First-principles data

[r2SCAN+rVV10] xenon in Fmmm: energy relative to the fcc structure = 29.92 meV/atom
[r2SCAN+D3(BJ)] Rn in Fm-3m, started as R-3m: energy relative to the fcc structure = 0.00 meV/atom, Poisson's ratio (Hill average) = 0.250
[rVV10] krypton in Im-3m: energy relative to the fcc structure = 7.13 meV/atom